{"formula": "a-In–Ga–Zn–O with cation ratio In:Ga:Zn = 2:3:1", "case": "11 non-hydroxyl O atoms (those within 4 Å of the defect) at interstitial H (charge +1; as a hydroxyl; nearest metals Ga at 2.6 Å, Zn at 2.6 Å, In at 2.7 Å, In at 2.7 Å and In at 2.7 Å)", "xc": "r²SCAN", "remark": "not checked against measurements; a learned potential made the glass; the structure isn't a minimum in HSE06; includes a lasting rearrangement of the glass; without the cell's charged background, about 0.2 eV higher per unit of positive charge", "site-averaged initial-state O 1s CLBE shift relative to the same sites without the defect [eV]": -0.15}
{"formula": "amorphous oxide of In and Zn in the atomic ratio 1:2", "case": "11 O atoms (those within 4 Å of the defect) at an O vacancy (charge 0; the missing O was bonded to 1 In and 3 Zn; nearest metals Zn at 1.7 Å, Zn at 1.8 Å, In at 2.2 Å, Zn at 2.7 Å and In at 3.0 Å)", "xc": "r²SCAN", "remark": "not checked against measurements; a learned potential made the glass; it may ionize in a larger cell; includes a lasting rearrangement of the glass", "site-averaged initial-state O 1s CLBE shift relative to the same sites without the defect [eV]": -0.08}
{"formula": "amorphous Ga-Zn oxide (Ga:Zn = 1:1)", "case": "15 O atoms (those within 4 Å of the defect) at an O vacancy holding one H (charge +1; as H on metal; the missing O was bonded to 1 Ga and 3 Zn; nearest metals Zn at 2.0 Å, Zn at 2.0 Å, Ga at 2.1 Å, Zn at 2.1 Å and Ga at 3.2 Å)", "xc": "r²SCAN", "remark": "not checked against measurements; a learned potential made the glass; without the cell's charged background, about 0.2 eV higher per unit of positive charge", "site-averaged initial-state O 1s CLBE shift relative to the same sites without the defect [eV]": 0.06}
{"formula": "a-In–Ga–Zn–O with cation ratio In:Ga:Zn = 1:3:6", "case": "16 O atoms (those within 4 Å of the defect) at an O vacancy with one H 2.9 Å away (charge -1; as H on metal; the missing O was bonded to 1 Ga and 3 Zn; the metals nearest to the vacant site are Zn at 1.7 Å, Ga at 1.7 Å, Zn at 1.7 Å, Zn at 2.6 Å and Zn at 2.9 Å)", "xc": "r²SCAN", "remark": "not checked against measurements; a learned potential made the glass; metals trap two of the electrons, and in HSE06 such forms are almost never as stable as charge +1; without the cell's charged background, about 0.2 eV higher per unit of positive charge", "site-averaged initial-state O 1s CLBE shift relative to the same sites without the defect [eV]": -0.15}
{"formula": "a-In–Ga–Zn–O with cation ratio In:Ga:Zn = 2:1:3", "case": "13 O atoms (those within 4 Å of the defect) at an O vacancy holding one H (charge -1; as H on metal; the missing O was bonded to 1 In and 3 Zn; nearest metals Zn at 2.0 Å, Zn at 2.2 Å, In at 2.2 Å, Zn at 2.4 Å and Zn at 3.2 Å)", "xc": "r²SCAN", "remark": "not checked against measurements; a learned potential made the glass; it may ionize in a larger cell; metals trap two of the electrons, and in HSE06 such forms are almost never as stable as charge +1; without the cell's charged background, about 0.2 eV higher per unit of positive charge", "site-averaged initial-state O 1s CLBE shift relative to the same sites without the defect [eV]": 0.12}
{"formula": "a-InGaZnO4 obtained at a quenching rate of 3 K ps⁻¹", "case": "15 O atoms (those within 4 Å of the defect) at an O vacancy holding one H (charge -1; as H on metal; the missing O was bonded to 1 In, 1 Ga and 2 Zn; nearest metals Zn at 1.3 Å, Ga at 1.9 Å, Zn at 1.9 Å, In at 2.6 Å and Ga at 3.2 Å)", "xc": "r²SCAN", "remark": "not checked against measurements; a learned potential made the glass; it may ionize in a larger cell; metals trap two of the electrons, and in HSE06 such forms are almost never as stable as charge +1; without the cell's charged background, about 0.2 eV higher per unit of positive charge", "site-averaged initial-state O 1s CLBE shift relative to the same sites without the defect [eV]": -0.05}
{"formula": "amorphous In-Ga oxide (In:Ga = 2:1)", "case": "12 O atoms (those within 4 Å of the defect) at an O vacancy (charge 0; the missing O was bonded to 2 In and 1 Ga; nearest metals Ga at 1.7 Å, In at 1.9 Å, In at 2.4 Å, In at 3.0 Å and Ga at 3.1 Å)", "xc": "r²SCAN", "remark": "not checked against measurements; a learned potential made the glass", "site-averaged initial-state O 1s CLBE shift relative to the same sites without the defect [eV]": 0.04}
{"formula": "amorphous oxide of In and Ga in the atomic ratio 1:1", "case": "18 non-hydroxyl O atoms (those within 4 Å of the defect) at an O vacancy holding two H (charge +2; as one H on metal and a hydroxyl; the missing O was bonded to 3 In and 1 Ga; nearest metals In at 2.0 Å, In at 2.2 Å, Ga at 2.4 Å, In at 2.8 Å and In at 3.8 Å)", "xc": "r²SCAN", "remark": "not checked against measurements; a learned potential made the glass; without the cell's charged background, about 0.2 eV higher per unit of positive charge", "site-averaged initial-state O 1s CLBE shift relative to the same sites without the defect [eV]": 0.17}